At the RPBE level, a lone Fe ad-atom on Ta(100) (remark: the same calculation in r2SCAN+rVV10 missed its lab check on metal adatoms; functionals disagree on its spin) shows an energy change on adsorbing an isolated atom on the surface (negative if bound) of -4.465 eV. At the PBEsol level, an adsorbed In monomer on the clean (0001) surface of beta-Si3N4 (remark: the same calculation in r2SCAN+rVV10 missed its lab check on metal adatoms; the adatom is metastable, as it's lower once it enters or rearranges the surface; the surface is metastable, as it has a lower form) shows an energy change on adsorbing an isolated atom on the surface (negative if bound) of -2.966 eV. At the r2SCAN+rVV10 level, a single Cu adatom on monolayer WSe2 under 1.5% of biaxial tension (remark: this method missed its lab check on metal adatoms) shows an energy change on adsorbing an isolated atom on the surface (negative if bound) of -1.369 eV. According to PBEsol, a single V adatom on graphene (remark: the same calculation in r2SCAN+rVV10 missed its lab check on metal adatoms; a closer site of lower spin may have been missed) has an energy change on adsorbing an isolated atom on the surface (negative if bound) of -1.575 eV. At the r2SCAN+rVV10 level, a single Cu adatom on Al(111) under 3% of biaxial tension (remark: this method missed its lab check on metal adatoms) shows an energy change on adsorbing an isolated atom on the surface (negative if bound) of -3.222 eV. According to r2SCAN+rVV10, a lone iron adatom on monolayer MoSe2 (remark: this method missed its lab check on metal adatoms) has an energy change on adsorbing an isolated atom on the surface (negative if bound) of -1.659 eV. According to r2SCAN+rVV10, a single Mn adatom on Ru(0001) under 1.5% of biaxial compression (remark: this method missed its lab check on metal adatoms) has an energy change on adsorbing an isolated atom on the surface (negative if bound) of -3.597 eV. At the r2SCAN+rVV10 level, a lone Ti ad-atom on Hf(0001) (remark: this method missed its lab check on metal adatoms; the slab's magnetism may be an artefact) shows an energy change on adsorbing an isolated atom on the surface (negative if bound) of -4.038 eV. At the rev-vdW-DF2 level, a single N adatom on bare MgO(100) (remark: not checked against measurements) shows an energy change on adsorbing an isolated atom on the surface (negative if bound) of -1.189 eV. At the RPBE level, a lone Sb ad-atom on Os(0001) (remark: not checked against measurements) shows an energy change on adsorbing an isolated atom on the surface (negative if bound) of -4.034 eV. At the PBEsol level, a lone Ge ad-atom on Mg(0001) (remark: not checked against measurements) shows an energy change on adsorbing an isolated atom on the surface (negative if bound) of -3.413 eV. According to PBEsol, W/Pd(2 ML)/Mo(110) (single adatom, pseudomorphic film) (remark: the same calculation in r2SCAN+rVV10 missed its lab check on metal adatoms; the adatom is metastable, as it's lower once it enters or rearranges the surface; the adatom is partly embedded, or the surface buckles under it; the added element's arrangement is assumed) has an energy change on adsorbing an isolated atom on the surface (negative if bound) of -6.868 eV. At the rev-vdW-DF2 level, a single Au adatom on clean TaC(100) (remark: the same calculation in r2SCAN+rVV10 missed its lab check on metal adatoms) shows an energy change on adsorbing an isolated atom on the surface (negative if bound) of -2.704 eV. According to RPBE, a single Ag adatom on W(110) under 3% of biaxial compression (remark: the same calculation in r2SCAN+rVV10 missed its lab check on metal adatoms) has an energy change on adsorbing an isolated atom on the surface (negative if bound) of -2.287 eV. At the HSE06+D3(BJ)//r2SCAN+rVV10 level, a single Ge adatom on clean InP(110) (remark: not checked against measurements) shows an energy change on adsorbing an isolated atom on the surface (negative if bound) of -2.592 eV. At the RPBE level, a single Au atom adsorbed on Ir(111) at a biaxial strain of −1.5% (remark: the same calculation in r2SCAN+rVV10 missed its lab check on metal adatoms) shows an energy change on adsorbing an isolated atom on the surface (negative if bound) of -2.366 eV. At the RPBE level, a lone Hf ad-atom on Rh(111) (remark: the same calculation in r2SCAN+rVV10 missed its lab check on metal adatoms) shows an energy change on adsorbing an isolated atom on the surface (negative if bound) of -6.921 eV. At the rev-vdW-DF2 level, one Sn atom adsorbed on Si(111) with each topmost Si atom capped by a single Cl (remark: the same calculation in r2SCAN+rVV10 missed its lab check on metal adatoms; the adatom is metastable, as it's lower once it enters or rearranges the surface) shows an energy change on adsorbing an isolated atom on the surface (negative if bound) of -1.124 eV. At the RPBE level, a single Al atom adsorbed on Cu(110) at a biaxial strain of −3% (remark: the same calculation in r2SCAN+rVV10 missed its lab check on metal adatoms; the adatom is metastable, as it's lower once it enters or rearranges the surface) shows an energy change on adsorbing an isolated atom on the surface (negative if bound) of -3.400 eV. At the PBEsol level, a lone Zn ad-atom on Re(0001) (remark: the same calculation in r2SCAN+rVV10 missed its lab check on metal adatoms) shows an energy change on adsorbing an isolated atom on the surface (negative if bound) of -1.890 eV. At the r2SCAN+rVV10 level, an adsorbed Ni monomer on Ag(111) stretched biaxially by 3% (remark: this method missed its lab check on metal adatoms) shows an energy change on adsorbing an isolated atom on the surface (negative if bound) of -2.631 eV. At the r2SCAN+rVV10 level, Ta/V(110) (single adatom) (remark: this method missed its lab check on metal adatoms; the slab's magnetism may be an artefact) shows an energy change on adsorbing an isolated atom on the surface (negative if bound) of -6.476 eV. According to r2SCAN+rVV10, a single Os atom adsorbed on monolayer 1T-HfS2 (remark: this method missed its lab check on metal adatoms) has an energy change on adsorbing an isolated atom on the surface (negative if bound) of -4.958 eV. According to r2SCAN+rVV10, a single Nb adatom on bare ZrN(100) (remark: this method missed its lab check on metal adatoms; the program warned about an electronic state) has an energy change on adsorbing an isolated atom on the surface (negative if bound) of -3.775 eV.